Simulation summary

We ran transition-state theory on rev-vdW-DF2//r2SCAN+rVV10 on the reaction Ru(PhEt)(Et-chd) → Ru(PhEt)* + Et-chd (Ru(PhEt)(Et-chd) = (1-ethyl-1,4-cyclohexadiene)(ethylbenzene)ruthenium) at a full inhibitor layer of (dimethylamino)trimethylsilane (bound by SiMe3(NMe2) + H* → SiC3H9* + C2H7N; 0.7 per nm²) on amorphous SiO2 with a methylated surface, used as a model of SiOCH, having 2.8 Si-CH3 and 1.4 OH per square nanometer (1.45 nm² cell, gas at 10 Pa) (remark: not checked against measurements; crowded by its periodic images; no saddle was found; one patch of a glass that a learned potential made; the products lie above the transition state; the slab may have a lower form; with estimated vibrations) and found that its log10(net TOF / s⁻¹) at 150 °C, without competing reactions is -39.0, its log10(net TOF / s⁻¹) at 250 °C, without competing reactions is -31.5 and its log10(net TOF / s⁻¹) at 350 °C, without competing reactions is -26.4.